At the r²SCAN level, Hf3ZrCo4Zn4 in Cm shows a ρ of 10.47 g/cm^3, an average nearest-neighbor distance ⟨dNN⟩ of 2.547 Å, a unit-cell edge length a of 7.974 Å, a cell parameter along the b axis of 10.09 Å, a c-axis lattice parameter of 4.858 Å and an angle between the a and c axes of the conventional cell of 114.1 deg. At the PBEsol level, Nb2VSe4 (010) in C2/m (5.2 Å thick layer) (remark: not the ground state) shows a surface energy γ of 0.88 J/m^2. According to PET-OMAD-S (machine-learned potential), Al incorporated on the In sublattice (next to 4 Ag and 8 Ti) in Ti4AgIn3 in Fmmm (1 out of 12) has a ΔE_sub of -0.20 eV. According to r²SCAN, a (110)-oriented slab of Ti4AgZn (approximately 8 Å thick, with Cu on the outermost Ag sites) (remark: doubtful: the cells may be in different spin or electronic states, so their differences needn't come from the stated change) has an E_vac − EF of 3.90 eV. According to LDA, Ca2Mg3La (101) in P4/mmm (11.1 Å thick layer) has an E_vac − EF of 3.15 eV. At the PBEsol level, Pt5Au (110) in P4/mmm (7.9 Å thick layer) shows a surface energy γ of 2.04 J/m^2. At the r²SCAN level, V6Cr3MoAl2 in I4mm shows an average volume per atom of 13.3 Å3/atom. At the OFR2 level, Ca2BN2F (001) in Pnma (14.9 Å thick layer) (remark: doubtful: it includes the strain energy of another functional's geometry) shows a surface energy γ of 0.94 J/m^2.